DFT results

r2SCAN+rVV10 run on Sr₂SnO₄ (P4₂/ncm, tetragonal), Au incorporated on the Sn sublattice, substituted fraction x = 1/4 finished: substitution energy E_sub = 6.47 eV
DFT-LDA run on LiNbO₃ (Pm, monoclinic), P incorporated on the O sublattice (2-fold site), substituted fraction x = 1/18 (remark: doubtful: it includes the strain energy of another functional's geometry) finished: substitution energy E_sub = 6.75 eV
GGA-PBEsol run on Fe5B2Si (I4/mcm), Ag substituting for Si, 1 in 4 (remark: doubtful: it relaxed to a cell whose proportions differ from the given one's by over 8%) finished: substitution energy E_sub = 4.02 eV
r2SCAN meta-GGA run on Zr₄NiZn₃ (P4/mmm, tetragonal), Cd incorporated on the Zn sublattice (site 2 of 2), substituted fraction x = 1/12 finished: substitution energy E_sub = 0.65 eV
AM05 run on TiCo2Ni3Al4 (P4mm), Pb substituting for Al (site 3 of 4), 1 in 16 (remark: doubtful: it includes the strain energy of another functional's geometry) finished: substitution energy E_sub = 2.86 eV
BEEF-vdW run on La₃NiAl₅ (P31m, trigonal), Si incorporated on the Al sublattice (9-fold site), substituted fraction x = 1/15 (remark: doubtful: it includes the strain energy of another functional's geometry) finished: substitution energy E_sub = -0.63 eV
SevenNet-0+D3(BJ) (machine-learned potential) run on Cd3HgZn4Te8 (R3m), Ga substituting for Zn (site 2 of 4), 1 in 12 finished: substitution energy E_sub = 0.21 eV
MS0 run on InSbO₃ (R3m, rhombohedral), Pb incorporated on the Sb sublattice, substituted fraction x = 1/7 (remark: doubtful: it includes the strain energy of another functional's geometry) finished: substitution energy E_sub = 2.27 eV
BLYP run on Ta₂Nb₄As₃P₃ (P1, triclinic), Hf incorporated on the Nb sublattice (site 3 of 4), substituted fraction x = 1/16 (remark: doubtful: it includes the strain energy of another functional's geometry) finished: substitution energy E_sub = -0.45 eV
r2SCAN+SOC run on Sc3Te4 (Pbam), S substituting for Te (4-fold site), 1 in 16 (remark: doubtful: it includes the strain energy of another functional's geometry) finished: substitution energy E_sub = -1.05 eV
OFR2 run on CaLaPt₄ (F4̄3m, cubic), Ni incorporated on the Pt sublattice, substituted fraction x = 1/16 (remark: doubtful: it includes the strain energy of another functional's geometry) finished: substitution energy E_sub = 0.91 eV
optB88-vdW run on T′-La₂CuO₄ (I4/mmm, tetragonal), Ir incorporated on the Cu sublattice, substituted fraction x = 1/5 (remark: doubtful: it includes the strain energy of another functional's geometry) finished: substitution energy E_sub = 0.64 eV
r2SCAN meta-GGA run on In₄Al₃As₂Sb₅ (Cm, monoclinic), Cd incorporated on the Al sublattice (next to 4 Sb), substituted fraction x = 1/9 finished: substitution energy E_sub = 0.75 eV
GGA-PBEsol run on V5As3 (C2/c), Si substituting for As (next to 2 As and 8 V), 1 in 12 finished: substitution energy E_sub = -1.09 eV
HSE06 hybrid DFT run on BaSe₃ (P2₁2₁2, orthorhombic), P incorporated on the Se sublattice (site 2 of 3), substituted fraction x = 1/24 (remark: doubtful: it includes the strain energy of another functional's geometry) finished: substitution energy E_sub = 1.81 eV
PET-MAD-S 1.6 (machine-learned potential) run on Ca₂Zn₃Ga₄Si (C222, orthorhombic), Li incorporated on the Ga sublattice (site 2 of 3), substituted fraction x = 1/12 finished: substitution energy E_sub = 0.12 eV
GGA-PBEsol run on Mg₂PtSn (P4/mmm, tetragonal), Cu incorporated on the Pt sublattice, substituted fraction x = 1/8 finished: substitution energy E_sub = 1.51 eV
HSE06 hybrid DFT run on famatinite-type Cu₃SbSe₄, Li incorporated on the Cu sublattice (site 1 of 2), substituted fraction x = 1/12 (remark: doubtful: it includes the strain energy of another functional's geometry) finished: substitution energy E_sub = -1.63 eV
r2SCAN meta-GGA run on Hf3Pd3Zn2 (P63/mcm), Cu substituting for Zn, 1 in 8 finished: substitution energy E_sub = 0.54 eV
GGA-PBEsol run on A15 Nb₃In, Ti incorporated on the In sublattice, substituted fraction x = 1/8 finished: substitution energy E_sub = -0.41 eV
r2SCAN+rVV10 run on MnFeCo₂Ni₄ (P4̄m2, tetragonal), Cu incorporated on the Mn sublattice, substituted fraction x = 1/4 finished: substitution energy E_sub = 1.06 eV
r2SCAN meta-GGA run on ScHf₃Al₈ (Cm, monoclinic), Ga incorporated on the Al sublattice (site 2 of 4), substituted fraction x = 1/24 finished: substitution energy E_sub = 0.04 eV
r2SCAN+SOC run on SrIrGaO₆ (P312, trigonal), Pb incorporated on the Ga sublattice, substituted fraction x = 1/6 (remark: doubtful: it includes the strain energy of another functional's geometry) finished: substitution energy E_sub = 2.54 eV
r2SCAN meta-GGA run on Ga7AlN5As3 (P3m1), Sn substituting for Ga (next to 1 N), 1 in 14 finished: substitution energy E_sub = 2.39 eV